First-principles data

Within r2SCAN, Ta substituting for W (TaW) (site 2 of 4) in W₄S₅SeTe₂ (space group No. 8) (25% Ta) is found to have a theoretical largest energy gap near the Fermi level of 0.344 eV and a theoretical energy of the lowest unoccupied state relative to the highest occupied state of 0.000 eV. Within LDA, Ga₆PAs₂Sb₃ (space group No. 6) is found to have a cell volume per atom of 24.4 A^3/atom. Within PBEsol, Zr4CN3 (space group C2/m) is found to have a separation of the closest pair of atoms of 2.272 Å. Within MACE-MPA-0+D3(BJ) (machine-learned potential), a sheet of AgInI₄ (space group No. 10) (1 layer) is found to have a cleaving energy of 0.25 J/m2. Within MACE-MPA-0 (machine-learned potential), MnSb₄ (space group No. 2) is found to have a G_VRH of 22.85 GPa, an E_VRH of 55.97 GPa, a highest phonon frequency at q = 0 for the cell used in the calculation of 220.3 cm^-1, a ν_VRH of 0.225, a longitudinal wave speed cL in a polycrystal of 3.126 km/s and a polycrystalline shear wave velocity of 1.862 km/s. Within PBE, the (110) surface of Pt2Mo-type MoNi2 (space group Immm) (10.5 Å film) (remark: doubtful: it includes the strain energy of another functional's geometry) is found to have a γ_surf of 2.23 J/m2. Al₄Ga₂NP₂As₃ (space group No. 8) was studied in r2SCAN, where its ρ_calc equals 3.845 g cm⁻³, its average nearest-neighbor distance ⟨dNN⟩ equals 2.234 Å, its a-axis lattice constant equals 14.15 Å, its lattice constant b equals 3.839 Å, its c-axis lattice parameter equals 9.058 Å and its angle between the a and c axes of the conventional cell equals 105.9 °. Within SevenNet-0 (machine-learned potential), Ge substituting for Si (GeSi) in nickel disilicide (NiSi₂) (space group No. 225) (1 in 16) is found to have an energy of substitution of 0.27 eV. TaSb2 (space group C2/m) was studied in SevenNet-0 (machine-learned potential), where its E_f equals -0.15 eV per atom. SiGe7 (space group Cm) was studied in MS2, where its mean density of states in a window of roughly ±0.4 eV centred on EF equals 0.033 states/eV per atom. Na₃Li₃ZnGa₂ (space group No. 8) was studied in AM05 (remark: doubtful: it includes the strain energy of another functional's geometry), where its mixing enthalpy with respect to C2/m Na₆ZnGa₂ and C2/m Li₆ZnGa₂ equals 46.92 meV/atom. P substituting for Se (site 4 of 6) in NbWSe3Te (space group Pm) (16.7% P) was studied in PBE+D3(BJ), where its a-axis lattice constant equals 5.875 Å, its lattice constant b equals 3.350 Å, its c-axis lattice parameter equals 13.00 Å, its average distance from the dopant site to its 3 nearest neighbors equals 2.446 Å and its relative change in volume per atom equals -1.322 %. Within PBE, the (0001) surface of RbMo3Te3 (space group P63/m) (4.6 Å film) (remark: doubtful: it includes the strain energy of another functional's geometry) is found to have a γ_surf of 0.74 J/m2. The (010) surface of ordered Sn₀.₅Ge₀.₅O₂ (space group No. 65) (13.3 Å film) was studied in r²SCAN+rVV10, where its theoretical band-gap energy equals 1.21 eV. Within PBE+D3(BJ), a neutral Br-site vacancy (VBr) in α-beryllium bromide (30-atom cell) is found to have a net magnetic moment of the simulation cell (spin only) of 1 μ_B and a largest single-site spin moment (m_max) of 0.144 μ_B. A neutral Sc-site vacancy (VSc) in YScInN₃ (space group No. 65) (24-atom cell) was studied in PBE, where its mean outward displacement of first-shell atoms from the defect site equals 0.208 Å and its maximum host-atom displacement equals 0.295 Å. The (110) surface of zinc-blende Si₀.₅Ge₀.₅ (15.8 Å film, hydrogen-capped) was studied in PBE, where its ionization potential (IP) equals 4.45 eV. Within LDA, the (11-20) surface of Pb2TeS (space group R-3m) (8.7 Å film) is found to have an electron affinity of 3.83 eV. Within PBEsol, a neutral O-site vacancy (VO) (next to 2 Sc) in ScPb₂TaO₆ (space group No. 38) (30-atom cell, from the pure elements) is found to have a ΔEf of 4.84 eV. Within MACE-MPA-0 (machine-learned potential), Cu substituting for Ni (CuNi) in Nb₄NiSi (space group No. 124) (1 in 4) is found to have an energy of substitution of 0.87 eV. Within SevenNet-0 (machine-learned potential), Co4HfZrSi4 (space group Cmmm) is found to have a G_VRH of 55.53 GPa, an E_VRH of 150.6 GPa, a highest phonon frequency at q = 0 for the cell used in the calculation of 472.1 cm^-1, a mixing enthalpy with respect to I4/mmm Co₂HfSi₂ and I4/mmm Co₂ZrSi₂ of -0.129 meV/atom, a ν_VRH of 0.356 and a longitudinal wave speed cL in a polycrystal of 5.711 km/s. Within r2SCAN, the (110) surface of Fe₂CoNi (space group No. 123) (8.1 Å film) (remark: doubtful: the cells may differ in a second way, such as a distortion that only some of them made, so their differences needn't come from the stated change) is found to have a net magnetic moment μ of 2.06 μB/atom. Within LDA, a neutral Se-site vacancy (VSe) in tetradymite-type Sb₂SeTe₂ (35-atom cell, from the pure elements) is found to have a ΔEf of 1.99 eV. Within PBE, P substituting for O in stishovite (SiO2) (space group P42/mnm) (under +1% of biaxial strain in the (001) plane, 1 in 16) is found to have a net magnetic moment of the simulation cell (spin only) of 1 μ_B and a largest single-site spin moment (m_max) of 0.295 μ_B.